Calculated properties

[SevenNet-0+D3(BJ) (machine-learned potential)] cadmoselite (cadmium selenide), Fᵢ[0] center, 36-atom cell, Cd-rich: defect formation enthalpy ΔH_f = -2.1 eV